Computed values

Formula; Space group; System; Method; Remark; Result
MeCHO adsorbed on hydroxylated monoclinic HfO2(-111), with 2.3 terminal OH and 2.3 bridging OH per nm²; -; coverage 0.76 per nm², intact; r2SCAN+rVV10; a bond of the surface opens; "net atoms-in-molecules (Bader) charge on the adsorbate -0.13 e; ΔE_vac on adsorption -0.03 eV"
OH-terminated amorphous SiO2 (restructured, HCl uptake of 0.7 molecules nm⁻²); -; removal of one surface atom as H2O(g), 1.45 nm² cell; rev-vdW-DF2//r2SCAN+rVV10; "not checked against measurements; an upper bound; one patch of a glass that a learned potential made"; E_rem, lowest value among the sites found, any ligands sourced from the surface 0.65 eV
InGaZnO4; P2/m; Al on Ga's site next to a vacancy of Zn, Ga and Zn ordered in rows, charge -1, spin 1/2, about C1 symmetry, nucleus: Zn with 4 O at 1.97 to 1.99 Å, 1.99 Å from the atom with the most spin; PBEsol on HSE06 geometries; "this charge is never the stable one; the isotropic part lacks core polarization"; "⁶⁷Zn Fermi contact parameter a -14.4 MHz; axial hyperfine parameter b(⁶⁷Zn) (where A∥ = a + 2b) -1.70 MHz"
bare (110) face of molybdenum; -; "MoCl5 adsorbed on a full inhibitor layer of 1,2,4-triazole (bound by triazole → C2H3N3*; 2.6 per nm²), 1.54 nm² cell, gas at 10 Pa"; transition-state theory on rev-vdW-DF2//r2SCAN+rVV10; "not checked against measurements; with estimated vibrations"; log10 of the equilibrium site occupancy (fraction of sites) by the intact molecule at 400 °C, neglecting reactions -0.1
CH3CH(CH3)NCH2 adsorbed on NiSi(111) exposing both Ni and Si atoms; -; -; rev-vdW-DF2; -; "vibrational zero-point energy change accompanying adsorption 0.06 eV; net QTAIM charge on the adsorbate -1.38 e; ΔΦ_ads at an area of 1.16 nm² per adsorbate -0.80 eV; largest harmonic frequency of the adsorbed species 3015 cm-1"
bare Si(100), with buckled dimers (p(2×2)); -; etch step F2(g) → 2 F (each on 1 Si) (F2 breaking its F-F bond), 1.18 nm² cell; r2SCAN+rVV10; its k-points omit Γ, so the gap may be too wide; "highest occupied orbital energy of the initial slab on the absolute vacuum scale -5.35 eV; E_LUMO (slab, before reaction, vs. vacuum) -4.91 eV"
amorphous Al2O3 with 7.2 OH per nm²; -; "reaction C2H3O2* + H2O → AcOH + OH* at a full inhibitor layer of acetic acid (bound by AcOH + OH* → C2H3O2* + H2O; 5.4 per nm²), 1.11 nm² cell, gas at 10 Pa"; transition-state theory on rev-vdW-DF2//r2SCAN+rVV10; "r2SCAN+rVV10 missed its lab check on layers' densities and losses; a higher saddle may lie on the way; one patch of a glass that a learned potential made; the slab has a lower form; the top comes before the co-reactant splits; with estimated vibrations"; "Arrhenius activation energy of the reaction from the adsorbed state at 250 °C 1.36 eV; lg(k/s⁻¹) for the reaction starting from the adsorbed state, 250 °C 0.1; decadic logarithm of the reverse reaction rate constant, k in s⁻¹, at 250 °C 12.8; lg of the reactive collision probability at the surface at 250 °C -9.3"
beta-Si3N4; -; Si–O defect pair (Si_N–O_i), in its lowest form at each charge; HSE06; not checked against measurements; "lowest principal value of the defect elastic dipole, q = -1, Fermi energy at the valence-band maximum (expansion positive) 20.3 eV; intermediate principal value of the force dipole tensor (elastic dipole, positive for dilation of the crystal) in the -1 charge state, EF at the valence band top 23.1 eV; largest principal value of the elastic dipole tensor in charge state -1 with the Fermi level at the VBM (positive for lattice expansion) 34.7 eV"
Ru(0001), with a quarter layer of O in hcp hollows (2×2); -; "etch step *Ru + *OH + HCl(g) → *Ru-Cl + H2O(g) (HCl turning OH into H2O; once the site has reacted with 1 HCl), 1.01 nm² cell"; rev-vdW-DF2//r2SCAN+rVV10; not checked against measurements; "adsorption energy before reaction (negative if bound) -0.48 eV; ΔE_rxn (separated reactants → separated products) -1.34 eV; reaction energy from the separated reactants to the separated products, at the best site found -1.54 eV; ΔE_rxn (separated reactants → adsorbed products, before desorption) -1.60 eV"
amorphous In-Ga-Zn-O (In:Ga:Zn = 2:1:1); -; "Ga atom (neighbours O at 1.77, 1.86, 1.87 and 1.88 Å; nearest metal In at 2.76 Å; 2.41 Å from the defect) at an O vacancy (charge +2; the missing O was bonded to 2 In and 1 Ga; nearest metals In at 2.3 Å, Ga at 2.4 Å, In at 2.4 Å, In at 2.7 Å and Ga at 3.5 Å)"; r2SCAN ΔSCF; "not checked against measurements; a learned potential made the glass; includes a lasting rearrangement of the glass; without the cell's charged background, about 0.2 eV higher per unit of positive charge"; Ga 2p binding energy relative to the average for gallium in the defect-free film -0.14 eV
ZB GaN containing 16.7% scandium (cation basis); -; stress-free, one quasi-random Ga40Sc8N48 cell; r2SCAN+rVV10; not checked against measurements; total energy relative to the wurtzite structure 34.3 meV per formula unit
MoO2Cl2 adsorbate on a bare β-Ga2O3(010) slab; -; coverage 0.73 per nm², intact; rev-vdW-DF2//r2SCAN+rVV10; "not checked against measurements; the surface is metastable, as it has a lower form; at best metastable, as a reacted form is lower in r2SCAN+rVV10"; electronic adsorption energy ΔE_ads, exothermic negative -2.76 eV